Simulation summary

compound  symmetry  method  other spins edge below the valence band top [eV]  other spins edge above the conduction band bottom [eV]
BaCuPuS3  Cmcm  r2SCAN meta-GGA  1.16  0.37
Tl2VI4Br2  C2/m  r2SCAN+U+rVV10  0.04  1.22